Computed values

the reaction MoCl5* → MoCl4* + Cl* on Mo(321) precovered with 7.2 CO per nm² (1.11 nm² cell) was studied in RPBE//rev-vdW-DF2 (remark: the layer rearranges into a higher form than its reference, and a lower one may exist; any barrier to entering the layer is left out), where its energy of the activated complex relative to the reactant in the gas phase equals -1.74 eV. Within RPBE//rev-vdW-DF2, the reaction Ir(cod)(Cp)* → Ir(cod)* + (Cp)* on Ir(111) precovered with 5.6 NH per nm² (1.61 nm² cell, cod: 1,5-cyclooctadiene) (remark: the layer has a lower arrangement that the search missed; the search may have missed a lower arrangement of the layer; the saddle is mainly another motion than the bond's breaking) is found to have an energy of the activated complex relative to the reactant in the gas phase of 2.84 eV. the reaction Ru(acac)3* → Ru(CH₃C(O)CHC(CH₂)O)(acac)2* + H* on Ru(0001) precovered with 5.0 CH₃ per nm² (1.59 nm² cell, acac: acetylacetonate) was studied in optB88-vdW//rev-vdW-DF2 (remark: the same calculation in rev-vdW-DF2 missed its lab check on clean surfaces' barriers; any barrier to entering the layer is left out), where its energy of the activated complex relative to the reactant in the gas phase equals -1.34 eV. SiCl₃OC(CH₃)(CHC(CH₃)(O))(ads) → SiCl₂OC(CH₃)(CHC(CH₃)(O))(ads) + Cl(ads) on CoSi₂(110) (Co/Si-terminated) was studied in rev-vdW-DF2 (remark: this method missed its lab check; DFT didn't follow the whole path), where its energy of the activated complex relative to the reactant in the gas phase equals -1.35 eV. the reaction SiH3N(CH3)2* → SiH2N(CH3)2* + H* on Si-terminated tetragonal MoSi2(112) precovered with 14.5 F per nm² (1.24 nm² cell) was studied in optB88-vdW//rev-vdW-DF2 (remark: the same calculation in rev-vdW-DF2 missed its lab check on clean surfaces' barriers; the layer has a lower arrangement that the search missed; the barrier may be too high, as the path starts above the reactants' lowest state; the surface itself rearranges; the layer rearranges into a higher form than its reference, and a lower one may exist; may include a further rebuilding of the surface), where its energy of the activated complex relative to the reactant in the gas phase equals 0.43 eV and its ΔE_TS relative to the clean surface (gas-phase reference for both) equals 1.27 eV. the cleavage of adsorbed Si₃H₈ to adsorbed SiH₃SiHSiH₃ plus adsorbed H on Ru/Si-terminated CsCl-type RuSi(110) precovered to 3.1 PF₃ per nm² (slab area 0.97 × 10⁻¹⁴ cm² per cell) was studied in optB88-vdW//rev-vdW-DF2 (remark: the same calculation in rev-vdW-DF2 missed its lab check on clean surfaces' barriers), where its energy of the activated complex relative to the reactant in the gas phase equals -1.37 eV and its ΔE_TS relative to the clean surface (gas-phase reference for both) equals 1.51 eV. Within optB88-vdW//rev-vdW-DF2, the reaction CH3OH* → CH2OH* + H* on Rh(211) precovered with 9.4 CO per nm² (1.07 nm² cell) (remark: the same calculation in rev-vdW-DF2 missed its lab check on clean surfaces' barriers; the barrier may be far too high, as the path may not begin at the reactant's lowest pose; any barrier to entering the layer is left out) is found to have an energy of the activated complex relative to the reactant in the gas phase of 0.33 eV. the reaction Pt(CH3)2(CO)2* → Pt(CH3)(CO)2* + CH3* on Si-terminated PtSi(011) (axes b < a < c) precovered with 5.7 Cl per nm² (slab area 1.58 × 10⁻¹⁴ cm² per cell) was studied in r²SCAN+rVV10//rev-vdW-DF2 (remark: the same calculation in rev-vdW-DF2 missed its lab check on clean surfaces' barriers), where its energy of the activated complex relative to the reactant in the gas phase equals 1.40 eV. Within r²SCAN+rVV10//rev-vdW-DF2, Al(CH₃CH(CH₂)CH₃)3* → Al(CH₃CH(CH₂)CH₃)2* + CH₃CH(CH₂)CH₃* on Al/Ni-terminated NiAl(110) with 1.8 CH₂CHCH₂ nm⁻² preadsorbed (slab area 1.64 × 10⁻¹⁴ cm² per cell) (remark: the same calculation in rev-vdW-DF2 missed its lab check on clean surfaces' barriers; the barrier may be too high, as the path starts above the reactants' lowest state; the saddle has no imaginary mode on a rigid slab; the layer rearranges into a higher form than its reference, and a lower one may exist; any barrier to entering the layer is left out) is found to have an energy of the activated complex relative to the reactant in the gas phase of -0.98 eV. Within optB88-vdW//rev-vdW-DF2, SiH₃N(CH₃)₂* → SiH₂N(CH₃)₂* + H* on O-precovered, Si-terminated tetragonal WSi₂(112) (12.9 O/nm²) (slab area 1.24 × 10⁻¹⁴ cm² per cell) (remark: the same calculation in rev-vdW-DF2 missed its lab check on clean surfaces' barriers; the surface itself rearranges; may include a further rebuilding of the surface; any barrier to entering the layer is left out) is found to have an energy of the activated complex relative to the reactant in the gas phase of -0.28 eV. the reaction RuCp2* → Ru(Cp)* + (Cp)* on Al-terminated RuAl(100) precovered with 16.1 H per nm² (slab area 1.61 × 10⁻¹⁴ cm² per cell) was studied in r²SCAN+rVV10//rev-vdW-DF2 (remark: the same calculation in rev-vdW-DF2 missed its lab check on clean surfaces' barriers; any barrier to entering the layer is left out; the saddle is mainly another motion than the bond's breaking), where its energy of the activated complex relative to the reactant in the gas phase equals -0.01 eV. AlCl₃* → AlCl₂* + Cl* on Ir-precovered Al/Ir-terminated IrAl(110) (15.6 Ir/nm²) (slab area 1.02 × 10⁻¹⁴ cm² per cell) was studied in rev-vdW-DF2 (remark: this method missed its lab check on clean surfaces' barriers), where its energy of the activated complex relative to the reactant in the gas phase equals -2.02 eV. the elementary step SiH₃N(CH₃)₂* → N(CH₃)₂* + SiH₃* on NiSi(111) (Ni/Si termination) precovered with 1.7 CH₂CHCH₂ per nm² (slab area 1.16 × 10⁻¹⁴ cm² per cell) was studied in r²SCAN+rVV10//rev-vdW-DF2 (remark: the same calculation in rev-vdW-DF2 missed its lab check on clean surfaces' barriers), where its energy of the activated complex relative to the reactant in the gas phase equals -0.86 eV. the reaction Ti(N(CH3)2)2Cl2* → Ti(N(CH3)2)2Cl* + Cl* on Al-terminated γ-TiAl(110) precovered with 7.3 CH3 per nm² (slab area 1.37 × 10⁻¹⁴ cm² per cell) was studied in optB88-vdW//rev-vdW-DF2 (remark: the same calculation in rev-vdW-DF2 missed its lab check on clean surfaces' barriers; the barrier may be far too high, as the path may not begin at the reactant's lowest pose; the surface itself rearranges; counts from the reactant's rearranged layer; any barrier to entering the layer is left out), where its energy of the activated complex relative to the reactant in the gas phase equals 0.16 eV. the reaction Al(EtCp)(CH3)2* → Al(CH3)2* + (EtCp)* on Al-terminated Ni2Al3(10-11) was studied in r²SCAN+rVV10//rev-vdW-DF2 (remark: the same calculation in rev-vdW-DF2 missed its lab check), where its energy of the activated complex relative to the reactant in the gas phase equals -2.09 eV. Within r²SCAN+rVV10//rev-vdW-DF2, dissociation of adsorbed SiI₃CH₃ into adsorbed CH₃ and SiI₃ on Si/Ti-terminated C54-TiSi₂(131) (axis setting a < b < c) (remark: the same calculation in rev-vdW-DF2 missed its lab check; it probably has a faster way to split; only an estimate, as no saddle converged) is found to have an energy of the activated complex relative to the reactant in the gas phase of -1.95 eV.